Calculated properties

Q: What does rVV10 give for F₄Ta (I4/mmm, tetragonal) ((001) plane strained biaxially by -1%)?
A: The wavenumber of the lowest-lying optical phonon at the Brillouin zone centre (negative if imaginary) is 112.9 cm^-1.

Q: What does HISS give for Ir₃SrTi₂ (P4/mmm, tetragonal)?
A: The wavenumber of the lowest-lying optical phonon at the Brillouin zone centre (negative if imaginary) is 67.49 cm^-1.

Q: What does PBEsol give for Rh4GaAlSn2 (Pmmm) (on the lattice of Co4GaAlSn2)?
A: The wavenumber of the lowest-lying optical phonon at the Brillouin zone centre (negative if imaginary) is 35.69 cm^-1.

Q: What does r²SCAN give for CsScTe2 (R3m)?
A: The wavenumber of the lowest-lying optical phonon at the Brillouin zone centre (negative if imaginary) is 54.17 cm^-1, the lattice thermal conductivity (κxx + κyy + κzz)/3 at 300 K is 2.117 W/m·K, the phonon thermal conductivity perpendicular to the c-axis at 300 K is 2.401 W/m·K, the c-axis component of the lattice thermal conductivity tensor at 300 K is 1.549 W/m·K and the mean phonon thermal conductivity κph at 300 K, excluding phonon-isotope scattering is 2.135 W/m·K.